DFT results

With DFT (r2SCAN), we obtain for the point defect v_Hg[0] (next to 1 S and 3 Se) in Hg2Zn3S2Se3 (space group Cm) (pure-element reservoirs, 30-atom supercell) (remark: doubtful: it includes the strain energy of another functional's geometry) an E_f of 1.38 eV.